First-principles data

We ran DFT-PBEsol on FeRhBe2 in Fm-3m and found that its average volume per atom is 10 Å3/atom.
We ran r²SCAN+rVV10 on C1 O6 Zr2 in P2$_{1}$/c and found that its net spin moment is 0.0 Bohr magnetons per atom.
When C1 In1 Mn3 in Pm$\bar{3}$m is calculated with DFT (r2SCAN), the average volume per atom is 14 Å3/atom.
We ran r²SCAN+rVV10 on zinc-blende CdTe in F-43m (temperature: 300) and found that its LTC in the direction of easiest heat flow at room temperature from the phonon Boltzmann equation at the r2SCAN level is 5.60 W/m-K, its mean κ$_{lat}$ at room temperature with no phonon–isotope scattering (r2SCAN phonon BTE) is 5.74 W/m-K, its 4-phonon to total scattering rate ratio for heat-carrying modes (phonon BTE, r2SCAN, 300 K) is 35.0 %, its thermal-conductivity-weighted median phonon mean free path at room temperature from r2SCAN BTE calculations is 165.0 nm, its κ$_{lat}$ along the a axis at room temperature from the phonon Boltzmann equation in r2SCAN is 5.60 W/m-K and its b-axis κ$_{l}$ at room temperature obtained by solving the BTE with the r²SCAN functional is 5.60 W/m-K. In experiments on CdTe (F-43m), the thermal conductivity is 6.28 W/(m K).